Compound & Symmetry & Theory & Remark & HSE06-calculated average altermagnetic (AM) splitting of opposite-spin bands [eV] \\
\hline
F5 Fe1 Ni2 O1 & P-42$_1$m & a study of an altermagnet's splitting in HSE06 (with r2SCAN+U's k-mesh correction) & from a coarse k-mesh & 0.111 \\
VCl3 & Fddd & a test of r2SCAN+U+rVV10's magnetic order (no splitting calculated) & - & 0.000 \\
Cl6 F1 Fe1 Li4 & F-43m & a test of r2SCAN+U's magnetic order (no splitting calculated) & - & 0.000 \\
Li3 Ni1 O3 & P4$_2$/mnm & a study of an altermagnet's splitting in HSE06 (with r2SCAN's k-mesh correction) & from a coarse k-mesh & 0.012 \\
Rb2TcCl6 & Fm-3m & a test of r2SCAN+rVV10's magnetic order (no splitting calculated) & - & 0.000 \\
BaMn2Sb2 & I4/mmm & a test of r2SCAN's magnetic order (no splitting calculated) & - & 0.000 \\
NaPrMn2O6 & R32 & a study of an altermagnet's splitting in HSE06 (with r2SCAN's k-mesh correction) & from a coarse k-mesh & 0.036 \\
TlFeS2 & Ima2 & a study of an altermagnet's splitting in HSE06 (with r2SCAN's k-mesh correction) & - & 0.081 \\